First-principles data

crystal  space group  case  functional  result
LaAuOTe  Cmme  -  r2SCAN meta-GGA  electronic permittivity 8.49; ionic permittivity 9.91; refractive index 2.91; birefringence 0.254; reflectance below the gap 0.239; electronic polarisability 15.8 Å³ per formula unit
Ba2PdO3  Immm  holes  HSE06 + SOC  Seebeck coefficient at 300 K (doping 1e+18 per cm³) 628 μV/K; Seebeck coefficient at 300 K (doping 1e+19 per cm³) 430 μV/K; Seebeck coefficient at 300 K (doping 1e+20 per cm³) 232 μV/K; Seebeck coefficient at 300 K (doping 1e+21 per cm³) 51 μV/K
CaGa2As2  P63/mmc  at 600 K  r2SCAN meta-GGA  cubic forces at classical thermal displacements percent of harmonic 26; four phonon percent of heat carrying phonons scattering 12; tunnelling percent of conductivity 7
Sr2Ru3O8  C2/m  -  r2SCAN meta-GGA  highest mode slope 3.9 cm-1/GPa; highest mode Gruneisen parameter 0.78; least Gruneisen parameter of modes from 50 cm-1 -0.7; bulk modulus 124 GPa
Sr2CaP2  Cmc21  at T = 300 K  r²SCAN+rVV10  frequency below which heat is carried (50%) 38 cm-1; frequency below which heat is carried (90%) 137 cm-1
Sr2Au3ZnGe4  P-4m2  -  r2SCAN meta-GGA  phonon energy below which half of the resistivity at 77 K lies 6.8 meV
Cu2Mg11O13  C2/m  at T = 300 K  r2SCAN meta-GGA  median free path (heat carriers) 44 nm; median speed (heat carriers) 4.5 km/s; median lifetime (heat carriers) 10 ps
NaMnVO4  Pnma  -  r²SCAN+U  rms displacement along one axis at 298 K (Na) 0.131 Å; rms displacement along one axis at 298 K (Mn) 0.112 Å; rms displacement along one axis at 298 K (V) 0.078 Å; rms displacement along one axis at 298 K (O) 0.110 Å